Calculated properties

Formula	Method	DLTS peak temperature [K]
Ca-doped Al17Ga19N36	HSE06 level and multiphonon plus radiative capture, with detailed balance	457
Hg-doped Al2Ga34N36	HSE06 level and multiphonon plus radiative capture, with detailed balance	605
Mg-doped Al10Ga26N36	HSE06 level and multiphonon plus radiative capture, with detailed balance	184
Hg-doped Al16Ga14In6N36	HSE06 level and multiphonon plus radiative capture, with detailed balance	526